Calculated properties

N-type conduction in CdZnTeSe (space group No. 9) was studied in HSE06 + spin-orbit coupling, where its Seebeck coefficient at 300 K (doping 1e+18 per cm³) equals -221 μV/K and its Seebeck coefficient at 300 K (doping 1e+19 per cm³) equals -74 μV/K.

ZnPdTeO$_6$ (space group No. 163) (evaluated at temperature T = 300 K) was studied in DFT (r2SCAN), where its median speed (heat carriers along the best direction) equals 2.9 km/s and its median lifetime (heat carriers along the best direction) equals 11 ps.

Within DFT (r2SCAN), KAlF$_4$ (space group No. 11) is found to have a strongest infrared line of 324 cm-1, a strongest infrared line's intensity of 330 km/mol, a total infrared intensity of 1697 km/mol and a highest polar longitudinal frequency of 787 cm-1.

Li$_{10}$Zn$_4$O$_9$ (space group No. 137) was studied in DFT (r2SCAN), where its vibrational free energy (50 K) equals 73 meV/atom, its vibrational free energy (100 K) equals 72 meV/atom, its vibrational free energy (200 K) equals 66 meV/atom, its vibrational free energy (298 K) equals 53 meV/atom, its vibrational free energy (600 K) equals -21 meV/atom and its vibrational free energy (1000 K) equals -174 meV/atom.

Within DFT (r2SCAN), ScRuSbO$_6$ (space group No. 102) (evaluated at temperature T = 300 K) is found to have a lattice thermal conductivity of 23 W/(m K), an isotopically pure lattice thermal conductivity of 23 W/(m K), a lattice thermal conductivity in 100 nm grains of 12 W/(m K), a lattice thermal diffusivity of 8.6 mm²/s, an isochoric heat capacity of 2.66 MJ/(m³ K) and a heat capacity weighted anharmonic linewidth percent of frequency of 0.89.

MgCdO2 (space group R3m) was studied in DFT (r2SCAN) (remark: signs depend on the cell's orientation), where its piezoelectric stress coefficient (e15) equals 0.51 C/m², its piezoelectric stress coefficient (e22) equals 0.64 C/m², its piezoelectric stress coefficient (e31) equals 0.41 C/m² and its piezoelectric stress coefficient (e33) equals -0.74 C/m².

Within hybrid DFT (HSE06), the 1s core orbital of oxygen in Ti$_6$O (space group No. 162) is found to have a binding energy from the Fermi level of 531.32 eV.

VO (space group Pmmn) was studied in r2SCAN+U and HSE06, where its static dielectric constant equals 10.3.

Within HSE06 + spin-orbit coupling, holes in Mg$_6$ZrS$_8$ (space group No. 225) is found to have a Seebeck coefficient at 900 K (doping 1e+18 per cm³) of 770 μV/K, a Seebeck coefficient at 900 K (doping 1e+19 per cm³) of 572 μV/K, a Seebeck coefficient at 900 K (doping 1e+20 per cm³) of 375 μV/K and a Seebeck coefficient at 900 K (doping 1e+21 per cm³) of 184 μV/K.

Zr$_2$TeS$_3$ (space group No. 12) was studied in HSE06 + spin-orbit coupling, where its undoped Seebeck coefficient (third, 300 K) equals -565 μV/K, its undoped Seebeck coefficient (third, 600 K) equals -399 μV/K and its undoped Seebeck coefficient (third, 900 K) equals -334 μV/K.

Within r2SCAN+U, Mg$_2$CoF$_6$ (space group No. 146) (evaluated at temperature T = 300 K) is found to have a lattice thermal conductivity of 6.1 W/(m K), an isotopically pure lattice thermal conductivity of 6.1 W/(m K), a lattice thermal conductivity in 100 nm grains of 4.1 W/(m K), a lattice thermal diffusivity of 2.1 mm²/s, an isochoric heat capacity of 2.85 MJ/(m³ K) and a heat capacity weighted anharmonic linewidth percent of frequency of 2.1.

Within DFT (r2SCAN), In$_7$GaO$_{12}$ (space group No. 15) (evaluated at temperature T = 300 K) is found to have a lattice thermal conductivity of 9.1 W/(m K), an isotopically pure lattice thermal conductivity of 9.1 W/(m K), a lattice thermal conductivity in 100 nm grains of 5.1 W/(m K), a lattice thermal diffusivity of 3.5 mm²/s, an isochoric heat capacity of 2.59 MJ/(m³ K) and a heat capacity weighted anharmonic linewidth percent of frequency of 2.0.

Within r2SCAN + spin-orbit coupling, n-type conduction in Ca$_3$MgSe$_4$ (space group No. 123) is found to have a highest power factor over relaxation time (300 K) of 5.1 ×10¹⁰ W/(m K² s), a highest power factor over relaxation time (600 K) of 17 ×10¹⁰ W/(m K² s) and a highest power factor over relaxation time (900 K) of 33 ×10¹⁰ W/(m K² s).

Within r2SCAN and HSE06, LiEu$_2$(CN$_2$)Br$_3$ (space group No. 227) is found to have a static dielectric constant of 12.2.

ZrIn$_3$ (space group No. 139) was studied in DFT (r2SCAN), where its electron phonon coupling lambda equals 0.23, its three lowest branches share of lambda equals 30 %, its superconducting temperature equals 0.00 K, its superconducting temperature anisotropic equals 0.00 K, its Sommerfeld coefficient with phonon enhancement equals 3.7 mJ/(K² mol of formula units) and its states of both spins at Fermi level equals 0.32 per eV per atom.

Ba$_2$TiSe$_4$ (space group No. 11) was studied in r2SCAN and r2SCAN+rVV10, where its static dielectric constant equals 12.4.

CrB$_2$ (space group No. 194) was studied in DFT (r2SCAN), where its rms displacement along one axis at 298 K (Cr) equals 0.046 Å and its rms displacement along one axis at 298 K (B) equals 0.058 Å.

NaSiBO$_4$ (space group No. 173) was studied in DFT (r2SCAN), where its electronic permittivity equals 2.53, its ionic permittivity equals 3.90, its refractive index equals 1.59, its birefringence equals 0.006, its reflectance below the gap equals 0.052 and its electronic polarisability equals 5.78 Å³ per formula unit. Experimentally, NaSiBO4 (isometric) has a refractive index of 1.572 (at 589 nm).

Sc$_3$MgRu$_2$ (space group No. 123) was studied in DFT (r2SCAN), where its resistivity at 300 K equals 12.0 μΩ cm.

Within r2SCAN + spin-orbit coupling, electrons in K3Na(SO4)2 (space group P-3m1) is found to have a Seebeck coefficient at 600 K (doping 1e+18 per cm³) of -497 μV/K, a Seebeck coefficient at 600 K (doping 1e+19 per cm³) of -302 μV/K and a Seebeck coefficient at 600 K (doping 1e+20 per cm³) of -127 μV/K.

ScRhTe (space group No. 216) was studied in DFT (r2SCAN), where its nearest neighbours (Rh–Te) equals 2.72 Å and its nearest neighbours (Sc–Rh) equals 2.72 Å.

Within DFT (r2SCAN), Cu$_2$Ga$_2$SeS$_3$ (space group No. 5) is found to have a mean phonon frequency (Cu) of 118 cm-1, a mean phonon frequency (Ga) of 179 cm-1, a mean phonon frequency (Se) of 170 cm-1 and a mean phonon frequency (S) of 281 cm-1.

ZnAl$_4$As$_4$Se (space group No. 160) was studied in DFT (r2SCAN), where its thermal expansion at 300 K (a) equals 5.0 ppm/K, its thermal expansion at 300 K (b) equals 5.0 ppm/K and its thermal expansion at 300 K (c) equals 5.5 ppm/K.

LaYO$_2$ (space group No. 166) was studied in r2SCAN + spin-orbit coupling (remark: The undoped crystal's own electrons and holes change the coefficient by 10 μV/K or more up to 10²⁰ per cm³ at 300 K, up to 10²¹ at 600 K and up to 10²¹ at 900 K, and the second set's often at heavier doping and lower temperature too. Those values, of which some even have their sign reversed, hang on the overlap, and on giving electrons and holes the same relaxation time. r2SCAN can close a real gap. HSE06 gives these bands no gap), where its undoped Seebeck coefficient (300 K) equals -13 μV/K, its undoped Seebeck coefficient (600 K) equals -18 μV/K and its undoped Seebeck coefficient (900 K) equals -16 μV/K.

Within DFT (r2SCAN), PtF$_4$ (space group No. 43) is found to have a static dielectric constant of 4.5.

Within DFT (r2SCAN), CaPdF$_6$ (space group No. 148) is found to have a mean phonon frequency (Ca) of 214 cm-1, a mean phonon frequency (Pd) of 279 cm-1 and a mean phonon frequency (F) of 310 cm-1.

matlockite-type GdOCl was studied in DFT (r2SCAN), where its mean phonon frequency (Gd) equals 131 cm-1, its mean phonon frequency (O) equals 426 cm-1 and its mean phonon frequency (Cl) equals 164 cm-1.

Within DFT (r2SCAN), LiGe2N3 (space group Cmc21) is found to have a largest longitudinal e of 0.68 C/m², a largest longitudinal d of 2.6 pC/N, a largest shear d of 3.9 pC/N, a size of hydrostatic d of 0.2 pC/N, a largest longitudinal g of 29.4 mV m/N and a largest thickness coupling k2 of 1.7 %.

Within DFT (r2SCAN), BiMgRuO$_6$ (space group No. 163) (evaluated at temperature T = 300 K) is found to have a median speed (heat carriers along the best direction) of 2.2 km/s and a median lifetime (heat carriers along the best direction) of 11 ps.

Zn$_3$Al$_2$Te$_6$ (space group No. 146) (evaluated at temperature T = 600 K) was studied in r2SCAN+rVV10, where its cubic forces at classical thermal displacements percent of harmonic equals 28, its four phonon percent of heat carrying phonons scattering equals 16 and its tunnelling percent of conductivity equals 5.

Cu$_3$NbTe$_3$Se (space group No. 160) was studied in r2SCAN+rVV10 and r2SCAN, where its largest shear thickness coupling k2 equals 0.6 %, its largest clamped film e31f equals 0.15 C/m² and its largest harvesting figure equals 0.27 GPa.

Within r2SCAN + spin-orbit coupling, electrons as charge carriers in filled skutterudite CeFe4P12 (space group Im-3) (remark: The undoped crystal's own electrons and holes change the coefficient by 10 μV/K or more up to 10¹⁸ per cm³ at 300 K, up to 10²⁰ at 600 K and up to 10²¹ at 900 K, and the second set's often at heavier doping and lower temperature too. Those values, of which some even have their sign reversed, hang on the gap, and on giving electrons and holes the same relaxation time. r2SCAN usually makes a gap too narrow; The electrons are so heavy that they may hop rather than move in bands, which the calculation assumes) is found to have a highest power factor over relaxation time (300 K) of 3.2 ×10¹⁰ W/(m K² s), a highest power factor over relaxation time (600 K) of 2.0 ×10¹⁰ W/(m K² s) and a highest power factor over relaxation time (900 K) of 0.031 ×10¹⁰ W/(m K² s).